When an O–O defect pair (Oᵢ–Oᵢ) in ZrHfO₄ [No. 7] (polar orthorhombic phase, Hf and Zr in alternate (001) planes, charge 0, on the O site with 2 Zr at 2.04 to 2.16 Å and 1 Hf at 2.13 Å, atom: O with 1 O at 1.46 Å, 2 Zr at 2.10 to 2.14 Å and 1 Hf at 2.66 Å, part of the defect) is calculated with HSE06 ΔSCF on r2SCAN geometries (remark: such values missed their lab check), the O 1s core-level binding energy shift relative to the average over O sites in the perfect crystal is 2.43 eV.
When a C–Lu defect pair (C_O–Lu_Hf) in monoclinic HfO₂ (defect charge +2, O site with CN = 3, C1 point symmetry) is calculated with r²SCAN, the shortest C–O bond length at the defect is 1.373 Å and the net spin magnetic moment is 1 Bohr magnetons.
When an H atom (neighbours Ga at 1.63 Å (which has 3 O), In at 2.07 Å (4 O); nearest O at 2.61 and 2.69 Å) at an O vacancy holding one H (charge 0; as H on metal; the missing O was bonded to 1 In and 2 Ga; nearest metals Ga at 1.9 Å, In at 1.9 Å, Ga at 2.1 Å, Ga at 3.1 Å and Ga at 3.6 Å) in amorphous In-Ga-Zn-O (In:Ga:Zn = 2:3:1) is calculated with LAK on r2SCAN geometries (remark: a learned potential made the glass; this form is never the stable one in HSE06), the s-channel spin population in the atom's projector augmented-wave sphere is 0.020 electrons.
When AlH(N(CH₃)₃)* → Al(N(CH₃)₃)* + H* on Cu(111) is calculated with rev-vdW-DF2 (remark: this method missed its lab check), the E_a from the adsorbed reactant is 0.30 eV.
When gaseous BF3(OMe2) (name: (dimethyl ether)trifluoroboron) is calculated with PBE0-D3(BJ)//ωB97X-D3(BJ) (remark: not checked against measurements), the vertical ionization energy is 11.92 eV, the adiabatic ionisation energy (cation relaxes to weakly associated fragments) is 9.98 eV, the adiabatic EA (anion relaxes to weakly associated fragments) is 0.96 eV and the vertical electron detachment energy of the weakly bound anionic fragment complex is 5.01 eV.
When S on O's site next to interstitial O in alpha-quartz SiO2 [P3221] (charge -2, atom: O with 2 Si at 1.59 to 1.74 Å, part of the defect) is calculated with PBEsol ΔSCF on r2SCAN geometries (remark: such values missed their lab check), the O 1s binding energy shift with respect to the pristine bulk is -3.21 eV.
When the reaction Ru(CH2CHCHCH2)(PhEt)* → Ru(cyclo[C(CHCH3)CHCHCHCHCH])(CH2CHCHCH2)* + H* on Ru(0001) precovered with 3.8 NH per nm² (1.59 nm² cell, PhEt: ethylbenzene) is calculated with harmonic transition-state theory on optB88-vdW//rev-vdW-DF2 (remark: the same calculation in rev-vdW-DF2 missed its lab check on clean surfaces' barriers; may be too fast, as any rise to the separated fragments isn't counted), the log10 of the forward rate coefficient in s⁻¹ at 200 °C is 12.0, the log10 of the forward rate coefficient in s⁻¹ at 300 °C is 12.1, the log10 of the forward rate coefficient in s⁻¹ at 400 °C is 12.2 and the log₁₀ of the reaction probability per gas-surface collision at 300 °C, without blocking by the layer is 0.0.
We ran r²SCAN on an O atom (bonded to 2 In and 2 Ga; to 1 In and 2 Ga without the defect; 3.78 Å from the defect) at an O vacancy (charge +2; the missing O was bonded to 1 In, 1 Ga and 1 Zn; nearest metals In at 2.2 Å, Ga at 2.4 Å, Zn at 2.7 Å, Zn at 2.8 Å and In at 3.2 Å) in InGaZnO₄ in the amorphous state (remark: such values missed their lab check; a learned potential made the glass) and found that its electric quadrupole coupling constant C_Q of the O-17 nucleus is -2.59 MHz and its EFG tensor asymmetry is 0.71.
When gaseous RhBr3 (name: rhodium tribromide) is calculated with ωB97M-V//ωB97X-D3(BJ) (remark: a ground state's spin is unsure), the singlet–triplet splitting ΔE_ST (triplet minus singlet, no ZPE) is 0.15 eV and the E_elec(quintet) − E_elec(singlet) is 0.40 eV.
We ran HSE06 on r2SCAN geometries on an O atom (bonded to 4 Ga; 3.07 Å from the defect) at interstitial H (charge +1; as a hydroxyl; nearest metals Ga at 2.5 Å, Ga at 2.6 Å, Ga at 2.9 Å, Ga at 3.0 Å and Ga at 3.3 Å) in amorphous Ga2O3 (remark: such values missed their lab check; a learned potential made the glass) and found that its electric quadrupole coupling constant C_Q of the O-17 nucleus is 3.78 MHz.
When the deprotonation of [TiF₃(OH)(H₂O)₂] in water to give [TiF₃(OH)₂]⁻, H₂O and H⁺ is calculated with ωB97M-V/SMD//B3LYP-D4 with 12 explicit outer waters (remark: this method missed its lab check; the method's mean absolute error on like measurements is 1.6 log units), the −log K_a at 25 °C is 5.3 and the Δ_rG⦵(25 °C) is 30.3 kJ mol⁻¹.
We ran r2SCAN+rVV10 on a surface In atom (bonded to 5 O; 1.5 Å below the adsorbate-free surface's top heavy atom) beside the adsorbed product of the step O-H* + Hf(NMe2)4 → O-Hf(NMe2)3* + HNMe2 on hydroxylated cubic bixbyite In₂O₃(111) (3.4 bridging OH/nm²) (surface concentration Γ = 0.56 nm⁻²) (remark: the product may have lower forms) and found that its shortest In–O bond length is 2.09 Å and its largest bond length d(In–O) is 2.28 Å.
We ran r2SCAN with semicore states on an O atom (bonded to 3 In and 1 Zn at 1.97 to 2.27 Å) in indium zinc oxide (amorphous, 2 In per 1 Zn) (undefected host, quenched structure no. 2) (remark: such values missed their lab check; a learned potential made the glass; the sign means little, as η is near 1) and found that its electric quadrupole coupling constant C_Q of the O-17 nucleus is -2.22 MHz.
We ran r2SCAN with semicore states on an In atom (bonded to 6 O at 2.06 to 2.58 Å) in indium zinc oxide (amorphous, 1 In per 1 Zn) (undefected host, quenched structure no. 3) (remark: such values missed their lab check, which had only other elements; a learned potential made the glass; the sign means little, as η is near 1) and found that its ¹¹⁵In C_Q is 282 MHz.
When the removal of one surface atom as TiBr(g) on TiN(100) slab, initially bare, with Br surface coverage of 2.8 atoms per square nanometre (A = 0.71 nm² per surface cell) is calculated with r2SCAN+rVV10 (remark: not checked against measurements; an upper bound), the ΔE_removal at the most favorable site found, with any ligands drawn from the surface is 7.71 eV.
We ran GGA-PBEsol on magnesium on the molybdenum site at a pure edge dislocation with Burgers vector along ⟨100⟩ in Mo [No. 229] (dislocation with b = ⟨100⟩ lying along ⟨011⟩ in the (011) slip plane, defect–image distance 8.9 Å along the line) and found that its nearest-neighbor distance of Mg in the bulk is 2.76 Å and its q_Löwdin(Mg), bulk is 1.17 e.
When Cu(111) under a methylated silica monolayer that faces it with 4 Si–H groups per Si8O12 cell (model low-k dielectric) is calculated with RPBE+D4 (remark: not checked against measurements; an idealized interface), the work of adhesion per unit area is 0.348 J/m2.
When C on Si's site next to interstitial H in zinc-blende SiGe [F-43m] (an ordered alloy, charge 0, spin 1/2, about C3v symmetry, nucleus: Si with 4 Ge at 2.35 to 2.40 Å, 2.35 Å from the atom with the most spin, mean of 3 alike) is calculated with HSE (remark: the isotropic part lacks core polarization), the ²⁹Si HFC A_xx (principal value of smallest magnitude) is 13.3 MHz, the ²⁹Si A-tensor principal component of second-largest magnitude is 14.4 MHz and the largest-magnitude principal value of the ²⁹Si hyperfine tensor is 16.1 MHz.
When polar orthorhombic (space group No. 29) ZrO₂ with Ce on 12.5% of cation sites, the dopants arranged to fill adjacent cation planes normal to c in turn (fully relaxed Zr₂₈Ce₄O₆₄ supercell) is calculated with LDA (remark: not checked against measurements), the ⟨ε_∞⟩ is 5.80.
We ran RPBE ΔSCF on r2SCAN+rVV10 geometries on a surface Ru atom (bonded to 6 Al and 4 Ru, and to 2 C of the adsorbate; 0.2 Å above the adsorbate-free surface's top heavy atom; one of 2 alike) beside reacted Mo(CO)6 (split into C5MoO5 (on Al and Ru) and CO (on Al and Ru)) on bare RuAl(110) (coverage 1.00 per nm²) (remark: its lab check passed, but had no case like this; its calibration, in a metal, may not carry over; other products may be lower) and found that its Ru 3d5/2 core-level binding energy (CLBE, Fermi-level reference, aligned to one measured peak) is 279.13 eV.
We ran r2SCAN+rVV10 on the reaction N-H* + HfCl4 → N-HfCl3* + HCl at a full inhibitor layer of CF3COOH (bound by CF3COOH + NH2* → C2O2F3* + NH3; 3.4 per nm²), less one molecule per cell, on a-Si₃N₄ with an areal density of 4.3 per nm² for NH₂ and 4.3 per nm² for NH (slab cell with a surface area of 1.16 nm²) (remark: one patch of a glass that a learned potential made; the slab has a lower form) and found that its Bader charge of the reacting N atom at the transition state is -1.70 e, its Bader charge of the reacting H atom at the transition state is 0.43 e, its Bader charge of the reacting Hf atom at the transition state is 2.52 e and its Bader charge of the reacting Cl atom at the transition state is -0.59 e.
We ran optB88-vdW//r2SCAN+rVV10 on the reaction N-H* + SiH3Cl → N-SiH3* + HCl on amorphous Si₂N₂O slab bearing NH₂ (1.7 nm⁻²), OH (3.4 nm⁻²) and NH (3.4 nm⁻²) (slab cell with a surface area of 1.18 nm²) (remark: r2SCAN+rVV10 missed its lab check on barriers; its edge-sharing tetrahedra may be unusually reactive; one patch of a glass that a learned potential made; the saddle may be that of another motion; the slab has a lower form) and found that its reaction barrier from the adsorbed state is 0.67 eV and its ΔE_TS (vs. separated reactants) is 0.16 eV.
We ran r²SCAN on h-BN-like AlN with 16.7% B substitution on the cation sublattice, layers constrained to be planar (0 GPa, Al₄₀B₈N₄₈ quasirandom supercell, single configuration) (remark: the same calculation in HSE06 missed its lab check) and found that its calculated band gap (counting any defect levels) is 3.8 eV.
We ran harmonic transition-state theory on r2SCAN+rVV10//rev-vdW-DF2 on the reaction SiIOCH3* → SiOCH3* + I* on Si-terminated NbSi2(10-12) (remark: the same calculation in rev-vdW-DF2 missed its lab check on barriers; the surface itself rearranges) and found that its log10 of the forward rate coefficient in s⁻¹ at 200 °C is 13.0, its log10 of the forward rate coefficient in s⁻¹ at 300 °C is 13.1 and its log10 of the forward rate coefficient in s⁻¹ at 400 °C is 13.1.